DFT results

With N12-SX, we obtain for Zn₂Ge₂P₃Bi (C2) a calculated band gap E_g of 1.37 eV. Calculations on Ti2MoAlC2 (P63mc) with WC yield a calculated band gap E_g of 0.00 eV. With DD-RSH-CAM, we obtain for AuK₂Rb₂ICl₂ (P2/m) a calculated band gap E_g of 4.59 eV. Calculations on ordered ZnS₀.₅Se₀.₅ (P3m1) with HSE06 hybrid DFT yield a calculated band gap E_g of 2.68 eV.